DFT results

Compound  Symmetry  Case  Theory  Volume [Å³ per atom]
Ga3AlAs4  P3m1  at 3 GPa  PET-MAD-S 1.6 (machine-learned potential)  21.9